DFT results

Tl interstitial in a-Al2O3, +1 charge state, average over supercells
functional: DFT (r2SCAN)
remark: a learned potential made the glass
QTAIM charge of Tl at the start of migration: 0.72 e
M_tot (initial state of migration): 0.0 Bohr magnetons
closest-atom distance from Tl at the starting site for migration: 2.49 Å
strain energy of the amorphous host at the initial state of the hop: 0.68 eV